Formula  Space group  System  Theory  Remark  Result
argutite (germanium(IV) oxide)  -  (001) in-plane biaxial strain of +1%  r²SCAN  -  energy relative to the unstrained cell 2.135 meV/atom; mean in-plane stress, positive in tension 4.051 GPa
BeZnSeTe  R3m  -3% biaxial strain in the (0001) plane  GGA-PBEsol  -  transverse speed of sound in a polycrystal 2.545 km/s; elastic Debye temperature 305.7 K
Li5Zr2  R-3m, No. 166  -  GGA-PBEsol  without LO-TO splitting  top optical phonon 407 cm-1
hcp scandium  P63/mmc, No. 194  -  r²SCAN  -  resistivity times mean free path, ρλ (in the basal plane) 14.90 10⁻¹⁶ Ω m²; resistivity times mean free path, ρλ (along c) 5.106 10⁻¹⁶ Ω m²